{"formula": "amorphous form of InGaZnO4", "case": "Ga atom (neighbours O at 1.88, 1.91, 1.95, 1.99 and 2.17 Å; nearest metal Zn at 3.07 Å; 4.42 Å from the defect) at an O vacancy (charge +1; the missing O was bonded to 3 In and 1 Ga; nearest metals In at 2.1 Å, In at 2.2 Å, In at 2.3 Å, Ga at 2.3 Å and Ga at 3.3 Å)", "xc": "r2SCAN", "remark": "a learned potential made the glass; it may ionize in a larger cell; this form is never the stable one in HSE06", "net s spin on the atom (in its PAW sphere) [electrons]": 0.005, "net p spin on the atom (in its PAW sphere) [electrons]": 0.004, "net d spin on the atom (in its PAW sphere) [electrons]": 0.001}